Calculated properties

gaseous MoF4(NH2), name: amidotetrafluoromolybdenum; ωB97M-V without VV10//ωB97X-D3(BJ); permanent dipole moment: 2.83 D
Cr–Rh pair (neutral atoms, isolated), lowest electronic state found, positive if the Rh end is positive; scalar-relativistic r2SCAN; net electric dipole at a pair distance of 0.25 Å: -0.29 D; net electric dipole at a pair distance of 0.3 Å: 0.90 D; net electric dipole at a pair distance of 0.35 Å: 0.61 D; net electric dipole at a pair distance of 0.4 Å: 0.41 D; net electric dipole at a pair distance of 0.45 Å: 0.50 D; net electric dipole at a pair distance of 0.5 Å: 1.17 D
gaseous Ru(MeCp)(dmpd), dmpd: 2,4-dimethylpentadienyl; PBE0-D3(BJ); dipole moment μ: 1.22 D; HOMO eigenvalue: -5.68 eV; theoretical HOMO–LUMO gap: 5.47 eV; zero-point energy (ZPE): 718.9 kJ mol⁻¹; standard molar entropy S°_m(298 K): 494 J/(mol K); harmonic wavenumber of the strongest infrared band: 3131 cm^-1
gaseous RuBr(CO)4, name: bromotetracarbonylruthenium; ωB97M-V without VV10//ωB97X-D3(BJ); permanent dipole moment: 3.37 D
gaseous Ir(CO)3(NO); PBE0-D3(BJ); dipole moment μ: 0.46 D; HOMO eigenvalue: -7.31 eV; theoretical HOMO–LUMO gap: 5.16 eV; zero-point energy (ZPE): 85.8 kJ mol⁻¹; standard molar entropy S°_m(298 K): 408 J/(mol K); harmonic wavenumber of the strongest infrared band: 2122 cm^-1
an isolated pair of neutral Ne and Ir atoms, lowest electronic state found, positive if the Ir end is positive; scalar-relativistic r2SCAN; net electric dipole at a pair distance of 0.25 Å: 1.61 D; net electric dipole at a pair distance of 0.3 Å: 0.83 D; net electric dipole at a pair distance of 0.35 Å: 0.33 D; net electric dipole at a pair distance of 0.4 Å: -0.41 D; net electric dipole at a pair distance of 0.45 Å: -1.82 D; net electric dipole at a pair distance of 0.5 Å: -2.18 D
gaseous Zr(SiMe3)(OMe)3; PBE0-D3(BJ); dipole moment μ: 2.72 D; HOMO eigenvalue: -5.73 eV; theoretical HOMO–LUMO gap: 5.33 eV; zero-point energy (ZPE): 616.4 kJ mol⁻¹; standard molar entropy S°_m(298 K): 644 J/(mol K); harmonic wavenumber of the strongest infrared band: 1207 cm^-1
gaseous CoCp(OH2), name: aqua(cyclopentadienyl)cobalt; ωB97M-V without VV10//ωB97X-D3(BJ); permanent dipole moment: 5.24 D
an isolated pair of neutral Cu and Hg atoms, lowest electronic state found, positive if the Hg end is positive; scalar-relativistic r2SCAN; net electric dipole at a pair distance of 1.4 Å: 0.76 D; net electric dipole at a pair distance of 1.5 Å: 0.72 D; net electric dipole at a pair distance of 1.6 Å: 0.69 D; net electric dipole at a pair distance of 1.8 Å: 0.64 D; net electric dipole at a pair distance of 2 Å: 0.61 D; net electric dipole at a pair distance of 2.2 Å: 0.61 D
gaseous SnMe2; PBE0-D3(BJ); dipole moment μ: 0.28 D; HOMO eigenvalue: -5.94 eV; theoretical HOMO–LUMO gap: 3.62 eV; zero-point energy (ZPE): 182.3 kJ mol⁻¹; standard molar entropy S°_m(298 K): 324 J/(mol K); harmonic wavenumber of the strongest infrared band: 479 cm^-1
gaseous Y(OH)2, name: dihydroxoyttrium; ωB97M-V without VV10//ωB97X-D3(BJ); permanent dipole moment: 0.33 D
gaseous Sc(OtBu)3; PBE0-D3(BJ); dipole moment μ: 0.03 D; HOMO eigenvalue: -7.12 eV; theoretical HOMO–LUMO gap: 5.81 eV; zero-point energy (ZPE): 986.4 kJ mol⁻¹; standard molar entropy S°_m(298 K): 688 J/(mol K); harmonic wavenumber of the strongest infrared band: 1071 cm^-1
As–Rb pair (neutral atoms, isolated), lowest electronic state found, positive if the Rb end is positive; scalar-relativistic r2SCAN; net electric dipole at a pair distance of 0.7 Å: 3.04 D; net electric dipole at a pair distance of 0.8 Å: 3.39 D; net electric dipole at a pair distance of 0.9 Å: 3.70 D; net electric dipole at a pair distance of 1 Å: 3.96 D; net electric dipole at a pair distance of 1.1 Å: 4.22 D; net electric dipole at a pair distance of 1.2 Å: 4.49 D
N–Ar pair (neutral atoms, isolated), lowest electronic state found, positive if the Ar end is positive; scalar-relativistic r2SCAN; net electric dipole at a pair distance of 0.1 Å: 2.90 D; net electric dipole at a pair distance of 0.125 Å: 2.53 D; net electric dipole at a pair distance of 0.15 Å: 2.13 D; net electric dipole at a pair distance of 0.2 Å: 1.57 D; net electric dipole at a pair distance of 0.25 Å: 1.29 D; net electric dipole at a pair distance of 0.3 Å: 1.10 D
O–Pt pair (neutral atoms, isolated), lowest electronic state found, positive if the Pt end is positive; scalar-relativistic r2SCAN; net electric dipole at a pair distance of 0.5 Å: -3.97 D; net electric dipole at a pair distance of 0.6 Å: -3.18 D; net electric dipole at a pair distance of 0.7 Å: -2.70 D; net electric dipole at a pair distance of 0.8 Å: -2.74 D; net electric dipole at a pair distance of 0.9 Å: -2.80 D; net electric dipole at a pair distance of 1 Å: -2.50 D
gaseous Mo(SiH3)(OH)F4; ωB97X-D3(BJ) (remark: a species has a lower, rearranged form); total dipole moment: 2.49 D
gaseous AlCl(OiPr), name: chloro(isopropoxo)aluminium; ωB97M-V without VV10//ωB97X-D3(BJ); permanent dipole moment: 1.22 D
Pd–Hf pair (neutral atoms, isolated), lowest electronic state found, positive if the Hf end is positive; scalar-relativistic r2SCAN; net electric dipole at a pair distance of 0.8 Å: 3.36 D; net electric dipole at a pair distance of 0.9 Å: 3.51 D; net electric dipole at a pair distance of 1 Å: 3.50 D; net electric dipole at a pair distance of 1.1 Å: 3.24 D; net electric dipole at a pair distance of 1.2 Å: 2.82 D; net electric dipole at a pair distance of 1.3 Å: 1.94 D
gaseous CH3CCH; PBE0-D3(BJ); total dipole moment: 0.85 D; energy of the highest occupied molecular orbital (HOMO): -7.73 eV; theoretical HOMO-LUMO gap: 7.61 eV; zero-point energy (ZPE): 146.5 kJ mol⁻¹; S° at 298 K: 247 J/(mol K)
gaseous V(NEtMe), name: (ethylmethylamido)vanadium; ωB97M-V without VV10//ωB97X-D3(BJ); permanent dipole moment: 0.60 D
gaseous AlH2F; ωB97X-D3(BJ); total dipole moment: 1.37 D
gaseous BF3(OMe2), name: (dimethyl ether)trifluoroboron; ωB97M-V without VV10//ωB97X-D3(BJ); permanent dipole moment: 5.48 D
gaseous AlH2Br; PBE0-D3(BJ); total dipole moment: 1.18 D; energy of the highest occupied molecular orbital (HOMO): -8.26 eV; theoretical HOMO-LUMO gap: 6.51 eV; zero-point energy (ZPE): 36.9 kJ mol⁻¹; S° at 298 K: 265 J/(mol K)
He–Os pair (neutral atoms, isolated), lowest electronic state found, positive if the Os end is positive; scalar-relativistic r2SCAN; net electric dipole at a pair distance of 0.35 Å: 0.55 D; net electric dipole at a pair distance of 0.4 Å: 0.68 D; net electric dipole at a pair distance of 0.45 Å: 0.80 D; net electric dipole at a pair distance of 0.5 Å: 0.91 D; net electric dipole at a pair distance of 0.6 Å: 1.08 D; net electric dipole at a pair distance of 0.7 Å: 1.15 D